First-principles data

* perovskite SrHfO3 with 4 Sn for Hf in 8 formula units, one quasi-random cell, stress-free, space group P-1: r²SCAN+rVV10 (remark: not checked against measurements) largest displacement of O from its ideal site 0.41 Å
* a (111) superlattice of perovskite SrZrO3 and BaZrO3, 2 and 2 cation planes in turn, stress-free, space group P-1: r²SCAN+rVV10 (remark: not checked against measurements) largest displacement of O from its ideal site 0.43 Å
* (110)-oriented SrTiO3/SrZrO3 perovskite superlattice, 2/2 cation-layer stacking, stress-free Pc structure: r²SCAN+rVV10 (remark: not checked against measurements) largest displacement of O from its ideal site 0.44 Å
* perovskite BaZrO3 with 2 Na substituting for Ba and 1 O vacancy per 8 formula units, lowest-energy config. found, stress = 0, s.g. Pmm2: r²SCAN+rVV10 (remark: not checked against measurements) largest displacement of O from its ideal site 0.34 Å
* perovskite cell of 8 SrHfO3 units with co-substitution of 1 Sr by Na and 1 O by F, cell relaxed to zero stress, most favorable configuration found, in space group Pm: r²SCAN+rVV10 (remark: not checked against measurements) largest displacement of O from its ideal site 0.51 Å, largest displacement of F from its ideal site 0.54 Å
* (110)-oriented BaTiO3/BaZrO3 perovskite superlattice, 2 and 2 cation planes in turn, stress-free, space group Pma2: r²SCAN+rVV10 (remark: not checked against measurements) largest displacement of O from its ideal site 0.12 Å
* perovskite SrZrO3 with 1 Ca substituting for Zr and 1 O vacancy per 8 formula units, most favorable arrangement found, P1 symmetry, no external stress: r²SCAN+rVV10 (remark: not checked against measurements) largest displacement of O from its ideal site 0.61 Å
* perovskite BaZrO3 with 1 Sc for Zr and 1 interstitial H in 8 formula units, lowest arrangement found, stress-free, space group Pm: r²SCAN+rVV10 (remark: not checked against measurements) largest displacement of O from its ideal site 0.34 Å, mean bond length of H 0.979 Å, shortest bond of H 0.979 Å, effective coordination number of H 1